Simulation summary

crystal  space group  system  functional  remark  result
CuPt5As  P4/mmm, tetragonal  -  r2SCAN+rVV10  -  mass per unit volume 17.22 g/cc; energy above the convex hull of competing phases 44 meV atom⁻¹; crystal binding energy relative to isolated atoms 5.56 eV/atom; electronic density of states at the Fermi level N(EF) 0.67 per eV per atom
Y7Ir16O45(BO3)  P31m  -  DFT (r2SCAN)  the magnetic order is undecided  net magnetization 0.1 μ_B/atom
FeSi15H14  P1, triclinic  -  hybrid DFT (HSE06)  -  computed direct band gap 2.68 eV
KNbTe2  P31m  -  r2SCAN+rVV10  -  mass per unit volume 5.50 g/cc; energy above the convex hull of competing phases 56 meV atom⁻¹; crystal binding energy relative to isolated atoms 3.95 eV/atom
VO5As  P4_2/mbc, tetragonal  -  r2SCAN+rVV10  -  mass per unit volume 3.73 g/cc; energy above the convex hull of competing phases 33 meV atom⁻¹; crystal binding energy relative to isolated atoms 5.05 eV/atom
Si4TeBr6  I-4, tetragonal  -  r2SCAN+rVV10  -  mass per unit volume 2.87 g/cc; energy above the convex hull of competing phases 75 meV atom⁻¹; crystal binding energy relative to isolated atoms 3.32 eV/atom
Co8Ge3As5  Pm, monoclinic  (011) facet, slab: large  DFT (r2SCAN)  -  r²SCAN adsorption energy of H -0.45 eV; r²SCAN adsorption energy of S -1.26 eV; r2SCAN adsorption energy of H relative to that of S 0.80 eV
BiNb2Ta  P4/nmm, tetragonal  -  DFT (r2SCAN)  -  formation energy 0.0 eV/atom